Calculated properties

the reaction CH3CH2OH* → CH2CH2OH* + H* on Mo(110) precovered with 2.7 CH2CHCH2 per nm², 1.12 nm² cell by optB88-vdW//rev-vdW-DF2 (remark: the same calculation in rev-vdW-DF2 missed its lab check on clean surfaces' barriers) => forward activation barrier from the adsorbed reactant 0.77 eV, activation energy of the reverse reaction from the separately adsorbed products 1.05 eV, transition-state energy relative to that on the clean surface, both referenced to the gas phase 0.25 eV
the reaction Ru(cymene)(tmm)* → Ru(cyclo[C(C(CH3)2)CHCHC(CH3)CHCH])(tmm)* + H* on Ru(0001) precovered with 7.5 O per nm², 1.59 nm² cell, cymene: p-cymene, tmm: trimethylenemethane by harmonic transition-state theory on optB88-vdW//rev-vdW-DF2 (remark: the same calculation in rev-vdW-DF2 missed its lab check on clean surfaces' barriers; the barrier may be too high, as the path starts above the reactants' lowest state; any barrier to entering the layer is left out; may be too fast, as any rise to the separated fragments isn't counted) => base-10 logarithm of the reaction probability per incident gas molecule at 300 °C, if not blocked by the layer -2.0
initially bare AlN(10-10), after adsorbing 9.7 HCl per nm², removal of one surface atom as AlCl3(g), 0.93 nm² cell by RPBE//r²SCAN+rVV10 (remark: not checked against measurements; a rebuilt layer, which a real surface needn't reach; an upper bound) => energy required for removal at the least strongly held site found, any ligands being taken from the surface -0.12 eV
orthorhombic disilicon dinitride oxide (Cmc2₁), Cr-for-Si substitution, charge +1, spin 1/2, about C1 symmetry, nucleus: O with 1 Si at 1.65 Å and 1 Cr at 1.70 Å, 1.7 Å from the atom with the most spin by HSE => isotropic hyperfine parameter a for ¹⁷O 3.11 MHz, anisotropic ¹⁷O hyperfine coupling constant b (A∥ = a + 2b) -6.13 MHz, ¹⁷O NQCC -4.07 MHz, nuclear quadrupole coupling asymmetry η 0.37, net unpaired spin inside the atomic Voronoi polyhedron 0.012 electrons, spin-up minus spin-down s occupation in the atom's PAW sphere -0.001 electrons
Pb adatom on free-standing h-BN monolayer containing a four-atom nanopore (one N and its three nearest neighbours) with one H attached to each of its 6 rim atoms by rev-vdW-DF2 on r²SCAN+rVV10 geometries (remark: the same calculation in r2SCAN+rVV10 missed its lab check) => binding strength at the deepest site, measured from the isolated atom (positive if bound) 0.62 eV, transition-state energy relative to the isolated atom, for passage through the sheet 1.17 eV, energy at the most stable site relative to an adatom on the pristine sheet -0.14 eV, transition-state energy for passing through the sheet, relative to an adatom on the pristine sheet 1.66 eV
β-silicon nitride, Pd-for-Si substitution, charge -1, spin 3/2, about Cs symmetry, nucleus: N with 2 Si at 1.68 Å and 1 Pd at 2.03 Å, 2.03 Å from the atom with the most spin by DD-PBE0 on HSE06 geometries (remark: the ground state is unsure) => isotropic hyperfine parameter A_iso of ¹⁴N 19.0 MHz, ¹⁴N dipolar HFCC A_dip (A∥ = A_iso + 2A_dip) 2.62 MHz, e²Qq/h (¹⁴N) -2.13 MHz, net unpaired spin inside the atomic Voronoi polyhedron 0.258 electrons
interstitial O near the orthorhombic Hf₀.₅Zr₀.₅O₂(100)/amorphous SiO₂ interface, 1.0 Å deep in the amorphous SiO₂ measured from interface #2, number of bonds: 1 to O for charge +2 e, 1 to Hf and 1 to Si for charge -2 e by HSE (remark: one site in one model; a metastable level; includes a wider rearrangement of the stack; the defect moves or rebonds away from this site; its depth differs with its charge; this method missed its lab check; includes rebonding) => total mass-weighted displacement, 0/-1 18.4 amu^½ Å
tetragonal (P4mm) BaTiO₃(001) sandwiched between short-circuited Al(001) electrodes, 17 cation planes thick, ending in BaO, fcc Al strained to fit the film, started as one domain, polarity named as it started, at the interface that the polarization points toward by r²SCAN+rVV10 (remark: not checked against measurements; the film split into two opposed domains, so its polarization and field are only means; an electrode reconstructed) => N_contacts/A for O(film)–Al(electrode) 6.4 per nm², minimum distance between O in the film and Al in the electrode 1.78 Å, average contact length d_avg from oxygen in the film to aluminum in the electrode 1.78 Å, N_contacts/A for Ba(film)–Al(electrode) 31.8 per nm², minimum distance between Ba in the film and Al in the electrode 3.32 Å, average contact length d_avg from barium in the film to aluminum in the electrode 3.57 Å
Cu (Fm-3m), cleavage through a sheet of Al on Cu sites in the (111) plane, 18.09 Al per nm² or 1 per primitive cell of the plane, neutral cell, cut between atomic planes 2.06 Å apart, with Al on the relaxed surface after cleaving by r²SCAN => q_Bader(Al) 0.32 e, closest Al–Al separation 2.527 Å, height of aluminum relative to the outermost substrate atom 2.15 Å
transition state of silicon in-diffusion at the (111) surface of platinum, 2.1 silicon atoms nm⁻², on the path linking the energetically preferred surface and subsurface (to 2.15 Å depth) positions by rev-vdW-DF2 (remark: the saddle leads to a state with a displaced host atom) => frozen-host vibration frequency of the silicon atom for the softer of its two modes transverse to the path 306 cm⁻¹, ν_⊥(Si) (higher of two modes perpendicular to the path, fixed host) 477 cm⁻¹
monoclinic hafnium oxide (P2₁/c), Lu-for-Hf substitution neighboring a Nb-for-Hf substitution, charge state -1, total spin 1/2, approximate point group C1 by r²SCAN on HSE06 geometries => net unpaired spin on all hafnium atoms combined 0.06 electrons, net unpaired spin on all lutetium atoms combined 0.00 electrons, net unpaired spin on all niobium atoms combined 0.74 electrons, net unpaired spin on all oxygen atoms combined 0.20 electrons
amorphous In-Zn oxide (In:Zn = 2:1), O atom (bonded to 3 In and 1 Zn; 3.60 Å from the defect) at an O vacancy holding one H (charge +1; as H on metal; the missing O was bonded to 3 In; nearest metals In at 1.7 Å, In at 2.0 Å, In at 3.3 Å, Zn at 3.5 Å and In at 3.6 Å) by LAK on r²SCAN geometries (remark: such values missed their lab check; a learned potential made the glass; includes a lasting rearrangement of the glass) => electric quadrupole coupling constant C_Q of the O-17 nucleus -2.27 MHz
hydroxylated α-cristobalite SiO₂(101) (single silanols, 4.9 OH/nm²), band of the symmetric N-C stretch of CH3 bonded to N (3 modes per cell) at the reacting site after the step O-H* + HfCp(NMe2)3 → O-Hf(NMe2)3* + CpH, slab model with a cell area of 1.6 nm² by r²SCAN+rVV10 (remark: such values missed their lab check in r2SCAN+rVV10; the product may have lower forms) => ν̃_harm of the band's lowest-wavenumber component 938 cm⁻¹, harmonic wave number of the uppermost mode in the band 984 cm⁻¹, harmonic frequency ω seen with the IR field perpendicular to the surface plane 982 cm⁻¹, harmonic IR band position for light polarized parallel to the surface 962 cm⁻¹
Pca2_1 HfO₂:(Al,Si) with 12.5% Al and 6.25% Si on the cation sublattice and 3.12% charge-compensating V_O on the O sublattice, stress-free, Hf₂₆Al₄Si₂O₆₂ SQS supercell, one configuration by r²SCAN (remark: not checked against measurements) => calculated band gap (counting any defect levels) 4.43 eV
amorphous InGaZnO4, O atom (of a hydroxyl; neighbours Zn at 2.03 Å (which has 4 O), Zn at 2.07 Å (5 O), In at 2.35 Å (6 O); H at 0.970 Å; 0.97 Å from the defect) at interstitial H (charge +1; as a hydroxyl; nearest metals In at 2.5 Å, Zn at 2.5 Å, Zn at 2.5 Å, Ga at 2.8 Å and Zn at 3.1 Å) by r²SCAN ΔSCF (remark: a learned potential made the glass; without the cell's charged background, about 0.2 eV higher per unit of positive charge) => O 1s core-level binding energy shift relative to the O average in the defect-free film 2.08 eV
diamond (carbon), S substitutional neighboring a S substitutional, charge -2, atom: C with 2 C at 1.44 to 1.47 Å and 2 S at 1.67 to 1.94 Å, 1.5 Å from the defect by HSE06 ΔSCF on r²SCAN geometries (remark: such values missed their lab check; one k-point can split like atoms by about 0.3 eV) => C 1s BE shift vs. pristine crystal -4.57 eV